Q: What does r²SCAN+U give for K$_{2}$PbUCl$_{8}$ (P2/m, no. 10)?
A: The ΔE$_{hull}$ is 62 meV atom⁻¹ and the theoretical density is 3.23 g/cc.

Q: What does r²SCAN+SOC give for PtAl$_{2}$Br$_{4}$Cl$_{4}$ (C2/m, no. 12)?
A: The spin splitting of the valence band is 0.00 meV, the valence-band spin-splitting coefficient α is 0.00 eV Å, the magnitude of the conduction-band spin splitting is 0.00 meV and the conduction-band spin-splitting constant α is 0.00 eV Å.

Q: What does r2SCAN meta-GGA give for Lu2GeO5 (Pnma)?
A: The m*$_{h}$,b is 1.7 m₀ and the hole eff. mass (c direction) is 2.5 m₀.

Task: estimate the r2SCAN meta-GGA result for Cu2FeSiS4 (I-42m).
Answer: EFG tensor eigenvalue V$_{zz}$ for Si 0.20 ×10²¹ V/m², asymmetry parameter of the electric field gradient at Si 0.06, EFG tensor eigenvalue V$_{zz}$ for S 9.52 ×10²¹ V/m², asymmetry parameter of the electric field gradient at S 0.06, size of the S NMR quadrupolar coupling C$_{Q}$ 16.0 MHz and highest ν$_{NQR}$(S) 7.99 MHz

Task: estimate the r²SCAN+U result for AgPuCl6 (R-3).
Answer: mean atoms-in-molecules (AIM) charge on Ag 0.77 e, mean atoms-in-molecules (AIM) charge on Pu 2.29 e and mean atoms-in-molecules (AIM) charge on Cl -0.51 e

Q: What does r2SCAN meta-GGA give for LaZn$_{2}$Ga$_{2}$ (I4/mmm, no. 139)?
A: The reflection dip wavelength λ$_{dip}$ is 510 nm and the minimum reflectance of the dip is 55 %.

Q: What does r2SCAN meta-GGA give for La$_{3}$Zn$_{2}$ (P4/mmm, no. 123)?
A: The largest local spin moment inside an integration sphere is 0.22 Bohr magnetons.

Q: What does r²SCAN+rVV10 give for Rb2EuI4 (Pbam)?
A: The saturation magnetisation μ_0M_s is 0.25 T.

Q: What does r2SCAN meta-GGA give for FrIrTeO6 (Imma)?
A: The a-axis hole mass m$_{h}$,a is 1.4 m₀, the m*$_{h}$,b is 2.5 m₀ and the hole eff. mass (c direction) is 5.6 m₀.

Task: estimate the r2SCAN meta-GGA result for ordered RuGe$_{0.5}$Si$_{0.5}$ (P4/mmm, no. 123).
Answer: mean atoms-in-molecules (AIM) charge on Ru -0.57 e, mean atoms-in-molecules (AIM) charge on Ge 0.38 e and mean atoms-in-molecules (AIM) charge on Si 0.76 e

Q: What does r²SCAN+rVV10 give for K3PrTb2Te6 (C2/m)?
A: The m*$_{h}$,b is 0.39 m₀, the a-axis hole mass m$_{h}$,a is 0.39 m₀ and the hole effective mass perpendicular to the ab plane is 2.1 m₀.

Task: estimate the r2SCAN meta-GGA result for CeIr$_{3}$B$_{2}$ (P6/mmm, no. 191).
Answer: N(E$_{F}$) including spin-orbit coupling 0.40 per eV per atom

Task: estimate the r2SCAN meta-GGA result for CdTeO4 (P2/c).
Answer: EFG tensor eigenvalue V$_{zz}$ for Cd -9.49 ×10²¹ V/m², asymmetry parameter of the electric field gradient at Cd 0.49, EFG tensor eigenvalue V$_{zz}$ for Te 11.0 ×10²¹ V/m² and asymmetry parameter of the electric field gradient at Te 0.93

Task: estimate the r²SCAN+rVV10 result for La$_{8}$As$_{3}$Te$_{4}$Se (R-3m, no. 166).
Answer: occupied As 4p band center relative to the Fermi level -2.69 eV, Te 5s PDOS per atom integrated over occupied states 1.6, occupied Te 5s band center relative to the Fermi level -11.97 eV, Te 5p PDOS per atom integrated over occupied states 4.4, occupied Te 5p band center relative to the Fermi level -3.67 eV and Se 4p PDOS per atom integrated over occupied states 4.5

Q: What does r²SCAN+U+rVV10 give for Cs$_{2}$CdMnBr$_{6}$ (R-3m, no. 166)?
A: The ΔH$_{f}$ is -1.56 eV atom⁻¹.

Task: estimate the r²SCAN+rVV10 result for AgTiPS$_{5}$ (P-1, no. 2).
Answer: m$_{dh}$* 4.8 m₀, effective density of states in the valence band at 300 K 2.7e+20 per cm³ and energy offset between the first and second valence bands 0.06 eV